DFT (r2SCAN) run on Ni3Cu4Ge2 (P-62m, #189) finished: single-crystal elastic constant C11 = 262 GPa, single-crystal elastic constant C12 = 154 GPa, single-crystal elastic constant C13 = 124 GPa, single-crystal elastic constant C33 = 230 GPa, single-crystal elastic constant C44 = 51.3 GPa
DFT (r2SCAN) run on TaMo2B2 (P4/mbm, #127) finished: single-crystal elastic constant C11 = 574 GPa, single-crystal elastic constant C12 = 152 GPa, single-crystal elastic constant C13 = 173 GPa, single-crystal elastic constant C33 = 542 GPa, single-crystal elastic constant C44 = 188 GPa, single-crystal elastic constant C66 = 154 GPa
DFT (r2SCAN) run on Ba9Y2Si6O24 (R-3, #148) finished: single-crystal elastic constant C15 = -9.2 GPa
r2SCAN+U run on Mn3WO6 (R3) finished: single-crystal elastic constant C11 = 244 GPa, single-crystal elastic constant C12 = 132 GPa, single-crystal elastic constant C13 = 91.5 GPa, single-crystal elastic constant C33 = 197 GPa, single-crystal elastic constant C44 = 47.3 GPa, single-crystal elastic constant C14 = 14.7 GPa
r2SCAN+U run on Ba3Fe2WO9 (P63mc) finished: single-crystal elastic constant C11 = 222 GPa, single-crystal elastic constant C12 = 92.6 GPa, single-crystal elastic constant C13 = 69.6 GPa, single-crystal elastic constant C33 = 257 GPa, single-crystal elastic constant C44 = 48.8 GPa
DFT (r2SCAN) run on Zr3TaC4 (Cmmm, #65) finished: single-crystal elastic constant C44 = 187 GPa, single-crystal elastic constant C55 = 211 GPa, single-crystal elastic constant C66 = 188 GPa
r2SCAN+rVV10 run on RbAuTe2 (P4/mbm, #127) finished: single-crystal elastic constant C11 = 26.4 GPa, single-crystal elastic constant C12 = 13.8 GPa, single-crystal elastic constant C13 = 14.2 GPa, single-crystal elastic constant C33 = 82.3 GPa, single-crystal elastic constant C44 = 11.0 GPa, single-crystal elastic constant C66 = 10.0 GPa
r2SCAN+U run on SrVF6 (P-1, #2) finished: single-crystal elastic constant C45 = 7.1 GPa, single-crystal elastic constant C46 = 8.9 GPa, single-crystal elastic constant C56 = 7.6 GPa
DFT (r2SCAN) run on BiCu3O6 (Cmmm, #65) finished: single-crystal elastic constant C44 = 36.5 GPa, single-crystal elastic constant C55 = 54.4 GPa, single-crystal elastic constant C66 = 81.1 GPa
r2SCAN+U run on CaNiP2O7 (P21/c, #14) finished: single-crystal elastic constant C46 = -20.7 GPa
DFT (r2SCAN) run on smithsonite (zinc(II) carbonate) (R-3c, #167) finished: single-crystal elastic constant C11 = 267 GPa, single-crystal elastic constant C12 = 119 GPa, single-crystal elastic constant C13 = 83.6 GPa, single-crystal elastic constant C33 = 165 GPa, single-crystal elastic constant C44 = 45.1 GPa, single-crystal elastic constant C14 = 8.4 GPa
DFT (r2SCAN) run on TiV4Mn5 (P4/mmm, #123) finished: single-crystal elastic constant C11 = 216 GPa, single-crystal elastic constant C12 = 12.1 GPa, single-crystal elastic constant C13 = 7.2 GPa, single-crystal elastic constant C33 = 158 GPa, single-crystal elastic constant C44 = 80.5 GPa, single-crystal elastic constant C66 = 79.0 GPa
DFT (r2SCAN) run on La2Cr2Si2N (C2/m, #12) finished: single-crystal elastic constant C46 = 5.3 GPa
r2SCAN+rVV10 run on C7H7IN2O3 (P-1, #2) finished: single-crystal elastic constant C44 = 13.7 GPa, single-crystal elastic constant C55 = 13.9 GPa, single-crystal elastic constant C66 = 9.0 GPa, single-crystal elastic constant C14 = -7.7 GPa, single-crystal elastic constant C15 = 5.9 GPa, single-crystal elastic constant C16 = -2.6 GPa
DFT (r2SCAN) run on Nb2CrSi6 (C222) finished: single-crystal elastic constant C44 = 142 GPa, single-crystal elastic constant C55 = 143 GPa, single-crystal elastic constant C66 = 159 GPa
DFT (r2SCAN) run on Rh2HfSi (Cmcm) finished: single-crystal elastic constant C44 = 60.1 GPa, single-crystal elastic constant C55 = 117 GPa, single-crystal elastic constant C66 = 112 GPa
DFT (r2SCAN) run on monoclinic thorium dicarbide finished: single-crystal elastic constant C46 = 32.2 GPa
DFT (r2SCAN) run on V12AuGa3 (Pmmm, #47) finished: single-crystal elastic constant C11 = 276 GPa, single-crystal elastic constant C12 = 76.7 GPa, single-crystal elastic constant C13 = 69.7 GPa, single-crystal elastic constant C22 = 276 GPa, single-crystal elastic constant C23 = 76.0 GPa, single-crystal elastic constant C33 = 259 GPa
DFT (r2SCAN) run on Cu3Ag (P21/m, #11) finished: single-crystal elastic constant C44 = 54.5 GPa, single-crystal elastic constant C55 = 76.8 GPa, single-crystal elastic constant C66 = 63.8 GPa, single-crystal elastic constant C15 = 11.0 GPa, single-crystal elastic constant C25 = 5.7 GPa, single-crystal elastic constant C35 = -14.0 GPa
DFT (r2SCAN) run on Ba3AlSn3 (C2/m, #12) finished: single-crystal elastic constant C11 = 49.6 GPa, single-crystal elastic constant C12 = 18.3 GPa, single-crystal elastic constant C13 = 14.8 GPa, single-crystal elastic constant C22 = 51.8 GPa, single-crystal elastic constant C23 = 18.9 GPa, single-crystal elastic constant C33 = 74.0 GPa
DFT (r2SCAN) run on Ta4NbC4 (I4/m, #87) finished: single-crystal elastic constant C11 = 549 GPa, single-crystal elastic constant C12 = 167 GPa, single-crystal elastic constant C13 = 120 GPa, single-crystal elastic constant C33 = 630 GPa, single-crystal elastic constant C44 = 150 GPa, single-crystal elastic constant C66 = 184 GPa
r2SCAN+rVV10 run on C3H4N4 (P-1, #2) finished: single-crystal elastic constant C45 = -0.3 GPa, single-crystal elastic constant C46 = -8.9 GPa, single-crystal elastic constant C56 = -2.1 GPa
DFT (r2SCAN) run on BiB2O4(OH) (P31, #144) finished: single-crystal elastic constant C11 = 193 GPa, single-crystal elastic constant C12 = 55.0 GPa, single-crystal elastic constant C13 = 65.4 GPa, single-crystal elastic constant C33 = 149 GPa, single-crystal elastic constant C44 = 40.0 GPa, single-crystal elastic constant C14 = -0.3 GPa
DFT (r2SCAN) run on HfCoPtZn (F-43m, #216) finished: single-crystal elastic constant C11 = 223 GPa, single-crystal elastic constant C12 = 151 GPa, single-crystal elastic constant C44 = 90.9 GPa
DFT (r2SCAN) run on Mg4Cu2Ga3 (C2/m) finished: single-crystal elastic constant C11 = 78.7 GPa, single-crystal elastic constant C12 = 47.8 GPa, single-crystal elastic constant C13 = 41.2 GPa, single-crystal elastic constant C22 = 132 GPa, single-crystal elastic constant C23 = 45.6 GPa, single-crystal elastic constant C33 = 111 GPa
DFT (r2SCAN) run on ZrCrGe2 (Pbam, #55) finished: single-crystal elastic constant C44 = 93.3 GPa, single-crystal elastic constant C55 = 93.4 GPa, single-crystal elastic constant C66 = 85.0 GPa
DFT (r2SCAN) run on Sc6P2SeS3 (C2/m, #12) finished: single-crystal elastic constant C11 = 212 GPa, single-crystal elastic constant C12 = 40.5 GPa, single-crystal elastic constant C13 = 40.6 GPa, single-crystal elastic constant C22 = 179 GPa, single-crystal elastic constant C23 = 77.5 GPa, single-crystal elastic constant C33 = 174 GPa
DFT (r2SCAN) run on Sc2Ni3IrGe4 (P-4m2) finished: single-crystal elastic constant C11 = 212 GPa, single-crystal elastic constant C12 = 100 GPa, single-crystal elastic constant C13 = 137 GPa, single-crystal elastic constant C33 = 211 GPa, single-crystal elastic constant C44 = 56.7 GPa, single-crystal elastic constant C66 = 71.1 GPa
DFT (r2SCAN) run on CuZrSnS4 (Imma, #74) finished: single-crystal elastic constant C44 = 35.7 GPa, single-crystal elastic constant C55 = 39.0 GPa, single-crystal elastic constant C66 = 24.9 GPa
DFT (r2SCAN) run on MgCd(NO2)4·2H2O (C2/c, #15) finished: single-crystal elastic constant C46 = 0.7 GPa
DFT (r2SCAN) run on BaSrSn3 (Cmcm, #63) finished: single-crystal elastic constant C11 = 53.9 GPa, single-crystal elastic constant C12 = 17.0 GPa, single-crystal elastic constant C13 = 20.6 GPa, single-crystal elastic constant C22 = 58.4 GPa, single-crystal elastic constant C23 = 27.0 GPa, single-crystal elastic constant C33 = 68.9 GPa
DFT (r2SCAN) run on alpha-lanthanum metaborate finished: single-crystal elastic constant C44 = 84.8 GPa, single-crystal elastic constant C55 = 92.3 GPa, single-crystal elastic constant C66 = 53.3 GPa, single-crystal elastic constant C15 = 43.4 GPa, single-crystal elastic constant C25 = 29.3 GPa, single-crystal elastic constant C35 = 40.1 GPa